DFT results

With HSE06 hybrid DFT, we obtain for Cd3Ga2 [P-3m1] (same cell size and shape as Ag3Ga2) (remark: doubtful) a density of states within about 0.2 eV of the Fermi level of 0.317 states/eV per atom.

With mBEEF, we obtain for Sn2Te3 [P-3m1] a density of states within about 0.2 eV of the Fermi level of 0.449 states/eV per atom.

With HSE12, we obtain for Y3Sc3CuSi2 [P-62m] a density of states within about 0.2 eV of the Fermi level of 0.951 states/eV per atom.

Calculations on MnFeSe2 [P-4m2] (same cell size and shape as MnFeS2) with HSE06 hybrid DFT yield a density of states within about 0.2 eV of the Fermi level of 0.251 states/eV per atom, a spin polarisation near the Fermi level of 99.32 % and a largest spin moment on one atom of 4.010 μB.

Calculations on MoPt2-type VPt2 [Immm] (-2.25% biaxial strain in the (010) plane) with r2SCAN meta-GGA yield a density of states within about 0.2 eV of the Fermi level of 0.614 states/eV per atom, a mean Fermi velocity of 5.295 10⁵ m/s, an energy relative to the unstrained cell of 16.26 meV/atom and a mean in-plane stress, positive in tension of -8.352 GPa.

With HSE06 hybrid DFT, we obtain for Ti2WB6 [R-3m] a density of states within about 0.2 eV of the Fermi level of 0.207 states/eV per atom, a shear modulus (Hill average) of 259.4 GPa, a Young's modulus (Hill average) of 605.9 GPa, an elastic constant C11 of 699.5 GPa, an elastic constant C12 of 109.0 GPa and an elastic constant C13 of 157.3 GPa.

With r2SCAN meta-GGA, we obtain for MoPAs [C2/m] a density of states within about 0.2 eV of the Fermi level of 0.230 states/eV per atom.

With BEEF-vdW, we obtain for HfZr3CN3 [Pm-3m] a density of states within about 0.2 eV of the Fermi level of 0.294 states/eV per atom.